Simulation summary

formula & symmetry & case & functional & remark & result \\
\hline
indium nitride & - & point defect $\mathrm{Zn_{i}}$, μ_Zn = -0.03 eV referenced to elemental Zn & r²SCAN with HSE06 band edges + a hydrogenic model with r²SCAN's band mass & an unsure finite-size correction; a lower state may be missing; not checked against measurements & defect formation energy of the +1 charge state for E$_F$ at the valence band edge 0.36 eV; defect formation energy of the 0 charge state for E$_F$ at the valence band edge 1.03 eV \\
4H-silicon carbide & P6$_3$mc & point defect $\mathrm{Hf_{C}}$, site 2b, first shell 4 × Si at 1.88 Å on average, in the dopant's best-case growth limit, with Hf at -1.65 eV and C at -0.52 eV versus their elemental reference phases & r²SCAN with HSE06 band edges & not converged with the cell's size; not checked against measurements & defect formation energy of the +2 charge state for E$_F$ at the valence band edge 6.65 eV; defect formation energy of the +1 charge state for E$_F$ at the valence band edge 8.65 eV; defect formation energy of the 0 charge state for E$_F$ at the valence band edge 11.02 eV; defect formation energy of the -1 charge state for E$_F$ at the valence band edge 14.03 eV; defect formation energy of the -2 charge state for E$_F$ at the valence band edge 17.40 eV; formation energy for E$_F$ in the middle of the band gap 9.79 eV \\
α-germanium telluride & - & point defect $\mathrm{Nb_{Ge}}$, growth conditions chosen to minimise the dopant's formation energy, chemical potentials of -1.75 eV (Nb) and 0 eV (Ge) referenced to the elements & r²SCAN+rVV10 with HSE06 band edges & not checked against measurements & defect formation energy of the +2 charge state for E$_F$ at the valence band edge 1.76 eV; defect formation energy of the +1 charge state for E$_F$ at the valence band edge 1.81 eV; defect formation energy of the 0 charge state for E$_F$ at the valence band edge 2.03 eV; defect formation energy of the -2 charge state for E$_F$ at the valence band edge 3.65 eV; defect formation energy of the -3 charge state for E$_F$ at the valence band edge 4.64 eV; formation energy for E$_F$ in the middle of the band gap 2.03 eV \\
GeSi$_3$ & P$\bar{4}$m2 & point defect $\mathrm{P_{Si}}$, ordered alloy, 1c site with 4 Si nearest neighbors at an average distance of 2.36 Å, under the growth conditions most favorable for the defect, Δμ_P = -0.36 eV and Δμ_Si = 0 eV relative to the elemental phases & r²SCAN with HSE06 band edges + a hydrogenic model with r²SCAN's band mass & not checked against measurements & defect formation energy of the 0 charge state for E$_F$ at the valence band edge 0.76 eV \\